DFT results

BaSnTe2 in R-3m, rhombohedral
functional: mBEEF
formation enthalpy: -1.1 eV atom⁻¹